{"compound": "Ge₂Y", "space_group": "#70", "method": "r²SCAN", "volume [Å³ per atom]": 21.7}